Simulation summary

According to r2SCAN, a free-standing 2D crystal of Sn₂TiS₃Se₃ (uniaxial strain εxx = +1%, x ∥ shortest lattice vector) has a mean distance to the closest neighbouring atom of 2.531 Å, a geometric thickness (center to center of the outermost atoms) of 2.939 Å, a minimum distance from S to its nearest neighbors of 2.394 Å, a maximum distance from S to its first-shell neighbors of 2.644 Å and a lateral strain ε_lat (in-plane) of -0.300 %.

At the PBE level, rhombohedral NbTaLi₂O₆ (R3) (under biaxial strain of +3.6% in the (0001) plane, other dimensions fixed) shows a mean distance to the closest neighbouring atom of 1.974 Å, a minimum distance from Ta to its nearest neighbors of 1.915 Å and a maximum distance from Ta to its first-shell neighbors of 2.145 Å.

At the r2SCAN level, CuMg (Pm-3m) (+0.75% shear strain between [001] and [110]) shows a mean distance to the closest neighbouring atom of 2.688 Å, a minimum distance from Mg to its nearest neighbors of 2.688 Å and a maximum distance from Mg to its first-shell neighbors of 2.707 Å.

At the r2SCAN level, orthorhombic Te₆O₁₁Br₂ (Cmcm) (applied [001]–[010] shear of +3%) shows a mean distance to the closest neighbouring atom of 2.031 Å, a minimum distance from O to its nearest neighbors of 1.899 Å and a maximum distance from O to its first-shell neighbors of 2.055 Å.

At the PBEsol level, PbFCl-type yttrium oxychloride (under biaxial strain of +3% in the (001) plane, other dimensions fixed) shows a mean distance to the closest neighbouring atom of 2.522 Å, a minimum distance from Cl to its nearest neighbors of 3.046 Å and a maximum distance from Cl to its first-shell neighbors of 3.979 Å.

According to PBE, monoclinic hafnium oxide (under biaxial strain of +2% in the (001) plane, other dimensions fixed) has a mean distance to the closest neighbouring atom of 2.104 Å, a minimum distance from Hf to its nearest neighbors of 2.071 Å and a maximum distance from Hf to its first-shell neighbors of 2.329 Å.

According to PBE, tetragonal TiHfSi₂O₈ (I4̄m2) (in the HfSnSi₂O₈ lattice) has a mean distance to the closest neighbouring atom of 1.739 Å and an average nearest-neighbor distance at the 8-coordinate Ti site of 2.178 Å.

According to PBE, orthorhombic lead iron tantalate (Pmm2) (under biaxial strain of +2% in the (010) plane, other dimensions fixed) (remark: not the ground state) has a mean distance to the closest neighbouring atom of 2.043 Å, a minimum distance from Pb to its nearest neighbors of 2.437 Å and a maximum distance from Pb to its first-shell neighbors of 2.804 Å.

At the r2SCAN level, orthorhombic In₄B₄As₃Sb₅ (Pmm2) (uniaxial ε_[100] = +1.5%, ε⊥ = 0) shows a mean distance to the closest neighbouring atom of 2.407 Å, a minimum distance from Sb to its nearest neighbors of 2.347 Å and a maximum distance from Sb to its first-shell neighbors of 2.376 Å.

At the PBEsol level, Cr3Fe3Ga2 (Amm2) (on the lattice of Cr3Fe3Sn2) shows a mean distance to the closest neighbouring atom of 2.465 Å and an average nearest-neighbor distance at the 12-coordinate Ga site of 2.721 Å.

At the PBEsol level, Ni4TiSiO8 (F-43m) (on the lattice of Ni4TiGeO8) shows a mean distance to the closest neighbouring atom of 1.838 Å and an average nearest-neighbor distance at the 4-coordinate Si site of 1.684 Å.

At the PBE level, tetragonal AlRhRu (I4mm) (in the RuCuAl lattice) shows a mean distance to the closest neighbouring atom of 2.533 Å and an average nearest-neighbor distance at the 14-coordinate Rh site of 2.768 Å.

At the PBEsol level, PtNi3SiGe3 (Pm) (-2.4% biaxial strain in the (001) plane, other dimensions held) shows a mean distance to the closest neighbouring atom of 2.315 Å, a minimum distance from Ge to its nearest neighbors of 2.268 Å and a maximum distance from Ge to its first-shell neighbors of 2.719 Å.

According to PBEsol, rhombohedral Al₄NiPt₃ (R3) (under biaxial strain of +2.4% in the (0001) plane, other dimensions fixed) has a mean distance to the closest neighbouring atom of 2.540 Å, a minimum distance from Pt to its nearest neighbors of 2.550 Å and a maximum distance from Pt to its first-shell neighbors of 3.116 Å.

At the PBEsol level, a sheet of MoNbS4 shows a mean distance to the closest neighbouring atom of 2.409 Å, a geometric thickness (center to center of the outermost atoms) of 3.115 Å, a unit cell dimension a of 3.233 Å, a lattice constant b of 5.609 Å and an average nearest-neighbor distance at the 6-coordinate Nb site of 2.442 Å.

According to PBEsol, nitratine (NaNO3) (R-3c) (+1.5% shear strain between [0001] and [11-20]) has a mean distance to the closest neighbouring atom of 1.484 Å, a minimum distance from Na to its nearest neighbors of 2.387 Å and a maximum distance from Na to its first-shell neighbors of 2.418 Å.

At the PBEsol level, tetragonal Ni₂CoMo₂ (I4mm) (in the Fe₂CoNi₂ lattice) shows a mean distance to the closest neighbouring atom of 2.375 Å and an average nearest-neighbor distance at the 12-coordinate Mo site of 2.588 Å.

According to PBEsol, orthorhombic AlSi₂O₆ (C222) (under biaxial strain of -3% in the (001) plane, other dimensions fixed) has a mean distance to the closest neighbouring atom of 1.608 Å, a minimum distance from O to its nearest neighbors of 1.592 Å and a maximum distance from O to its first-shell neighbors of 1.710 Å.

According to r2SCAN, CuAu-ordered Ga₂AsSb (P4̄m2) (under biaxial strain of +2.4% in the (001) plane, other dimensions fixed) has a mean distance to the closest neighbouring atom of 2.571 Å, a minimum distance from Ga to its nearest neighbors of 2.543 Å and a maximum distance from Ga to its first-shell neighbors of 2.655 Å.

At the r2SCAN level, orthorhombic Al₃CuRu₄Nb₂ (Amm2) (under biaxial strain of +1.6% in the (010) plane, other dimensions fixed) shows a mean distance to the closest neighbouring atom of 2.617 Å, a minimum distance from Ru to its nearest neighbors of 2.602 Å and a maximum distance from Ru to its first-shell neighbors of 3.175 Å.

At the PBEsol level, InGaAs2 (Cm) (+2.4% uniaxial strain along [010], other dimensions held) shows a mean distance to the closest neighbouring atom of 2.512 Å, a minimum distance from As to its nearest neighbors of 2.448 Å and a maximum distance from As to its first-shell neighbors of 2.664 Å.

At the PBEsol level, a free-standing 2D crystal of ReMoSe₄ (in the MoReS₄ lattice) shows a mean distance to the closest neighbouring atom of 2.495 Å, a geometric thickness (center to center of the outermost atoms) of 3.671 Å and an average nearest-neighbor distance at the 3-coordinate Se site of 2.511 Å.

At the PBE level, tetragonal NiPtPd₃Si₅ (P4mm) (in the Co₃PtNiSi₅ lattice) shows a mean distance to the closest neighbouring atom of 2.455 Å and an avg. 1NN shell distance (Pd site) of 2.565 Å.

According to PBEsol, a free-standing 2D crystal of Mo₂TiS₆ (in the TiSn₂S₆ lattice) has a mean distance to the closest neighbouring atom of 2.425 Å, a geometric thickness (center to center of the outermost atoms) of 3.171 Å and an average nearest-neighbor distance at the 6-coordinate Mo site of 2.480 Å.